Calculated properties

Crystal & System & Theory & Remark & Initial-state chemical shift of the O 1s binding energy from its mean in the defect-free film [eV] & Initial-state oxygen 1s core-electron binding energy minus that of the same atom without the defect [eV] \\
\hline
non-crystalline InGaZnO4 & O atom (bonded to 4 Zn; 2.74 Å from the defect) at interstitial H (charge -1; as H on metal; nearest metals Zn at 1.6 Å, Zn at 1.7 Å, Zn at 3.0 Å, Ga at 3.1 Å and Zn at 3.2 Å) & r2SCAN meta-GGA & not checked against measurements; a learned potential made the glass; usually not the lowest form at this charge; without the cell's charged background, about 0.2 eV higher per unit of positive charge; with the core hole its sign may differ & -0.66 & -0.41 \\